First-principles data

## Cs3MgInSn3 in P2_1/m, monoclinic
r²SCANh results
magnetic moment: 0.00 μB/atom

## Co5Cu3Be8 in Pm-3m, cubic
GGA-PBEsol results
B0: 194 GPa

## Hf2SiO6 in C2/c, monoclinic
r²SCAN results
magnetic moment: 0.00 μB/atom

## Mg3InC in Pm-3m
the learned potential PET-MAD, at its own relaxed structure and not DFT's results
equilibrium volume predicted by a machine-learned interatomic potential: 17.98 A^3/atom
E_f (MLIP energies, MLIP-relaxed geometries): 0.109 eV/atom
MLIP energy above competing phases (MLIP-relaxed structures): 208 meV/atom

## Li2NiN in Cmcm, double counting: fixed, bands: r2scan, kelvin: 600
r²SCAN+DMFT at 600 K with a fixed double counting, paramagnetic results
DMFT spectral gap in the paramagnetic state: 0.0 eV
largest dynamically screened local magnetic moment along a single axis in the paramagnetic phase (DMFT): 0.21 μB
largest instantaneous local magnetic moment along one axis from DMFT: 1.05 μB

## DyV2O4 in Fddd, orthorhombic
r²SCAN+U results
remark: 4f moments left out
maximum on-site magnetic moment: 1.81 μB
magnetization: 0.00 T
magnetic energy difference ΔE = E_other − EFM (lowest-energy other order): -78 meV per magnetic atom

## Sr4ON2 in P21/c
r²SCAN results
mass density: 4.36 g/cm³
energy above the convex hull of competing phases: 46 meV/atom
cohesive energy: 4.09 eV/atom

## BiSb2S5 in C2/m, monoclinic
HSE06+D3 results
theoretical smallest direct band-gap energy Eg,dir: 1.46 eV
mass density: 5.47 g/cm³

## Cd3SnP2S2 in P-4m2
r²SCAN+rVV10 results
magnetic moment: 0.00 μB/atom

## ZrMo2O7 in P21/c
r²SCAN+rVV10 results
remark: the magnetic order is undecided
maximum on-site magnetic moment: 1.00 μB
magnetization: 0.20 T
magnitude of the spin polarisation P at the Fermi energy: 100 %
magnetic energy difference ΔE = E_other − EFM (lowest-energy other order): 1 meV per magnetic atom

## linzhiite (FeSi2)
r²SCAN results
G-modulus: 140 GPa
modulus of elasticity in tension: 340 GPa
experiment: FeSi2 (Cmce): Young's modulus 205 GPa

## B1 SrO
DD-r²SCANH with spin-orbit coupling results
theoretical bandgap: 6.11 eV
experiment: band gap 5.77 eV